DFT results

Calculations on an amorphous Al0.5Zr0.5O1.27N0.32/single-layer molybdenum ditelluride stack with r²SCAN with hybrid band edges (remark: a learned potential made the glass; this method failed its lab check) yield an electron barrier of 1.248 eV and a hole barrier of 2.30 eV.

Calculations on amorphous Nb0.7Mg0.3O2.05 on monolayer MoS2 with r²SCAN with hybrid band edges (remark: a learned potential made the glass; this method failed its lab check) yield an electron barrier of 1.201 eV and a hole barrier of 2.256 eV.